| crystal | system | theory | remark | O 1s binding energy shift referenced to O bonded to 2 O in the free O₃ molecule [eV] | core-hole screening contribution to the O 1s shift relative to O bonded to 2 O in the gas-phase O₃ molecule [eV] |
|---|---|---|---|---|---|
| α-cristobalite SiO₂(101) surface with 4.9 single silanol groups per nm² | O atom (in C6H18N3O3Zr; bonded to 2 O; accepting an H bond from O) of the adsorbed product of the step O-Zr(NMe2)3* + O3 → O-Zr(NMe2)2(NMeCH2-OOOH)* (earlier: Zr(NMe2)4 binds at O-H and loses NMe2 as HNMe2), coverage 0.61 × 10¹⁴ cm⁻² | r²SCAN ΔSCF on r²SCAN+rVV10 geometries | not checked against measurements; the product may have lower forms; less sure, as electrons probably drifted into a level that the hole pulls down | -6.80 | -2.52 |